* Bi₃Sb₃Se₄S₂ (space group P3m1, No. 156), neutral Sb monovacancy (V_Sb) (site 3 of 3), 36-atom cell, from the pure elements: DFT (LDA) (remark: doubtful: it includes the strain energy of another functional's geometry) formation enthalpy 1.45 eV